## Zr4AlSiN2 (P-6m2, #187)
rev-vdW-DF2 results
density of states within about 0.2 eV of the Fermi level: 0.405 states/eV per atom

## MgGdPtGe2 (I-4m2)
LDA+U results
volume: 18.1 Å³/atom

## In3Al2SbS6 (C2/m)
GGA-PBEsol results
formation energy: -0.60 eV/atom

## ScBiO3 (R-3, #148), at 2 GPa
r²SCAN results
lowest optical phonon at the zone centre (negative if imaginary): 105.5 cm⁻¹
mean electronic relative permittivity: 5.609
long-wavelength refractive index (mean over directions): 2.368
birefringence (extraordinary less ordinary index): -0.027

## TiTaNb2 (F-43m, #216)
r²SCAN results
volume: 17.7 Å³/atom

## RbK3Na2Sb2 (P3m1)
r²SCAN results
remark: without LO-TO splitting
highest zone-center phonon frequency: 151 cm-1

## Sc2SnSe (R-3m, #166)
PET-OMat-S (machine-learned potential) results
bulk modulus: 68 GPa

## magnetite (Fe3O4) (Fd-3m), at 20 GPa
r²SCAN+rVV10 results
calculated band gap: 0.00 eV